Task: estimate the RPBE ΔSCF on r2SCAN+rVV10 geometries result for a surface Ir atom (bonded to 9 Ir, and to C of the adsorbate; 0.3 Å above the adsorbate-free surface's top heavy atom; one of 2 alike) beside reacted Mo(CO)6 (split into C4MoO4 (on Ir) and 2 × CO (on Ir)) on clean Ir(111) (coverage 0.98 per nm²) (remark: its lab check passed, but had no case like this; other products may be lower).
Answer: BE(Ir 4f7/2) relative to the Fermi edge with single-line experimental calibration 60.99 eV and Ir 4f7/2 chemical shift referenced to the substrate's own Ir 4f7/2 line 0.18 eV